## TbB12 (space group Fm-3m), (001) surface, 7.4 Å film
r²SCAN results
remark: doubtful
E_surf: 3.9 J/m^2

## Li4IrO5 (space group I4/m), (001) surface, 7.8 Å film
r²SCAN results
E_surf: 0.9 J/m^2

## TiV5 (space group Cmmm, orthorhombic), (100) facet, slab thickness = 4.3 Å
PET-OMat-S (machine-learned potential) results
remark: doubtful: this method may have relaxed the cell to another structure than the given one
E_surf: 2.2 J/m^2

## HfTiNi2Si2 (space group R3m, rhombohedral), (11-20) facet, slab thickness = 9.9 Å
PBEsol results
E_surf: 2.6 J/m^2

## Ca3Ir2Ge4 (space group C2/m), (010) surface, 4.3 Å film
r²SCAN results
E_surf: 1.1 J/m^2

## Ti2MoGa2 (space group P4/mbm, tetragonal), (101) facet, slab thickness = 12.1 Å
r2SCAN+SOC results
remark: doubtful: it includes the strain energy of another functional's geometry
E_surf: 2.2 J/m^2

## PtCu3 (space group R-3m, rhombohedral), (11-20) facet, slab thickness = 5.3 Å
MACE-MPA-0 (machine-learned potential) results
E_surf: 1.6 J/m^2

## Mg5Zr4 (space group I4/mmm), (110) surface, 13.9 Å film
r2SCAN+SOC results
remark: doubtful: it includes the strain energy of another functional's geometry
E_surf: 1.9 J/m^2